[RPBE//rev-vdW-DF2] reaction Mo(CH2CHCH2)Cp(CO)2(g) + 5 NH3(g) → Mo(s) + CH2CCH2(g) + 5 HCN(g) + 2 CO(g) + 8 H2(g) (remark: this method missed its lab check, putting depositions too far uphill): electronic energy of reaction = 12.57 eV, free energy of reaction, ΔG_r, at 200 °C and a partial pressure of 1 bar for each gas = 3.83 eV, free energy of reaction, ΔG_r, at 300 °C and a partial pressure of 1 bar for each gas = 2.44 eV, free energy of reaction, ΔG_r, at 400 °C and a partial pressure of 1 bar for each gas = 1.03 eV